Computed values

r²SCAN+rVV10 gives monoclinic Y$_{6}$Se$_{5}$ (10$\bar{1}$) (#12) (outermost layer Y$_{6}$Se$_{5}$, subsurface Y$_{6}$Se$_{5}$) an outer atoms move out from slab middle (Se) of 0.28 Å. HSE06 predicts that S on O's site in C2H5NaO6P2Zn (P21/c) (site 4e at 0.43 0.08 0.14) has a transition level above valence band (+1/0) of 0.74 eV and a transition level below conduction band (+1/0) of 5.83 eV. HSE06 gives interstitial W diffusion in bixbyite In$_{2}$O$_{3}$ (#206) (+4 charge state) (remark: In r2SCAN a form with the displaced host atom further from the guest, or the host further rearranged, lies up to 1.2 eV below the lowest compact form; If the spin changes on the way, to 2 unpaired electrons, the barrier in r2SCAN could be as low as 1.58 eV; If the spin changes on the way, to 2 unpaired electrons, the barrier in HSE06 could be as low as 1.50 eV) a migration barrier (in all three dimensions) of 1.91 eV. r²SCAN+rVV10 gives tetragonal Ag$_{3}$Hg$_{2}$In$_{3}$Te$_{8}$ (001) (#81) (outermost layer a half-occupied layer of Hg, subsurface 2 Te, from the bulk band edges) an electron affinity of 4.63 eV.